First-principles data

- La₆YS₈ [I4/mmm], point defect Yᵢ (q = 0), 30-atom cell, from the pure elements: r²SCAN+SOC (remark: doubtful: it includes the strain energy of another functional's geometry) defect formation energy -1.04 eV
- Rh₂NiAl₄(112̄0) surface [R3̄m], 10.3 Å film: HSE06 hybrid DFT (remark: doubtful: it includes the strain energy of another functional's geometry) γ_surf 1.85 J/m²
- Y5CuGa4 [P4/mmm]: PET-OMAD-S (machine-learned potential) Voigt–Reuss–Hill shear modulus 31.53 GPa, Hill Young's modulus EH 81.86 GPa, elastic tensor component C11 95.12 GPa, elastic tensor component C12 47.81 GPa, elastic tensor component C13 59.68 GPa, elastic tensor component C33 84.32 GPa
- HfCo₂BSi [I4mm]: HSE06 hybrid DFT volume per atom 11.4 A^3/atom